DFT results

| crystal | space group | system | functional | result |
|---|---|---|---|---|
| Li2VO2 | P-3m1 | - | r2SCAN+U | largest atomic moment 2.23 μB; magnetisation 0.00 T; lead of parallel spins over the best other order -164 meV per magnetic atom |
| Ta2VBi | Pm | - | r2SCAN+rVV10 | density 12.09 g/cm³; energy above competing phases 72 meV/atom; cohesive energy 6.02 eV/atom; states at Fermi level 0.87 per eV per atom |
| ScIrSb | F-43m | - | DFT (r2SCAN) | volume 20.9 Å³/atom |
| Hf2Mn3Co | R-3m | - | DFT (r2SCAN) | bulk modulus 120 GPa |
| BiHfTaO6 | Pna21 | (110) face | DFT (r2SCAN) | ionization potential 5.91 eV |
| Be12Sb4O21 | P31m | - | DFT (r2SCAN) | volume 9.2 Å³/atom |
| Nb2VO7 | P21 | - | r2SCAN+U+rVV10 | formation energy -2.80 eV/atom |
| Mn2In2O7 | Fd-3m | - | DFT (r2SCAN) | magnetic moment 0.55 μB/atom |
| SrScBrO6 | P312 | - | DFT (r2SCAN) | density 4.14 g/cm³; cohesive energy 4.27 eV/atom |
| Cu2ZnO4 | Fd-3m | - | DFT (r2SCAN) | bulk modulus 185 GPa |
| Li2RuNbO6 | P2/c | - | DFT (r2SCAN) | magnetic moment 0.00 μB/atom |
| BaZnO | P4/nmm | spin-paired calculation | DFT (r2SCAN) | density 6.27 g/cm³; cohesive energy 3.94 eV/atom; states at Fermi level 0.091 per eV per atom |
| InRhTiO5 | R3m | - | DFT (r2SCAN) | density 6.02 g/cm³; energy above competing phases 241 meV/atom; cohesive energy 5.21 eV/atom; states at Fermi level 0.19 per eV per atom |
| InTaF8 | P-1 | - | r2SCAN+rVV10 | density 4.63 g/cm³; energy above competing phases 19 meV/atom; cohesive energy 5.02 eV/atom |
| BaTiO | P2 | - | DFT (r2SCAN) | density 3.68 g/cm³; cohesive energy 5.05 eV/atom; states at Fermi level 0.55 per eV per atom |
| Nb9In22Si4 | P4/mbm | spin-paired calculation | DFT (r2SCAN) | density 7.26 g/cm³; cohesive energy 3.86 eV/atom; states at Fermi level 0.433 per eV per atom |